Compound; Space group; Case; Method; Remark; Result; expt.
TaNb6WC4; P3m1, trigonal; at 4 GPa; LDA; -; calculated energy gap 0.00 eV; -
MgZnGeSiAs4; I-4; +1.2% uniaxial strain along [110]; PBEsol+D3(BJ); -; calculated direct band gap 0.851 eV; -
TiZr6Bi; P-3, trigonal; -; r2SCAN; -; heat of formation -0.12 eV per atom; -
Ag2CdSnSTe3; Cc; -; PET-OMat-S (machine-learned potential); -; heat of formation -0.25 eV per atom; -
GaBP2; P-4m2, tetragonal; -; PBEsol+D3(BJ); -; "single-crystal elastic constant C44 97.56 GPa; Poisson's ratio (Voigt–Reuss–Hill average) 0.231; empirical-model Hv 12.26 GPa; polycrystalline longitudinal sound velocity 7.767 km s⁻¹; isotropic aggregate VS 4.594 km s⁻¹; Debye temperature from elastic constants 609.2 K"; -
Ba3Au4In2; C2/m, monoclinic; -2.4% uniaxial strain along [010]; PBEsol; -; "D(E) averaged from about 0.2 eV below to about 0.2 eV above EF 0.641 states/eV per atom; strain energy 1.349 meV/atom; uniaxial stress (tension positive) -0.616 GPa"; -
Ba2SrAu3In9; Fmm2; -; HSE06; -; calculated energy gap 0.00 eV; -
Kr; Fm-3m, cubic; -; HSE06+D3; -; me* 0.52 m_0; Kr (solid, Fm-3m): electron mass = 0.5 m_e (from Wannier series of methyl iodide impurity, impurity absorption spectra)
Si5CSn4; R3m, rhombohedral; at 3 GPa; PBEsol; -; D(E) averaged from about 0.2 eV below to about 0.2 eV above EF 0.111 states/eV per atom; -
V5W2; R-3m; on the lattice of Ta5W2; HSE06; -; calculated energy gap 0.00 eV; -
A15 V3Ga; -; spins ferromagnetic; LDA; -; D(E) averaged from about 0.2 eV below to about 0.2 eV above EF 1.850 states/eV per atom; -
CaCr2O5; P21/m, monoclinic; -; r2SCAN; not the ground state; "D(E) averaged from about 0.4 eV below to about 0.4 eV above EF 0.258 states/eV per atom; spin polarisation near the Fermi level 43.22 %"; -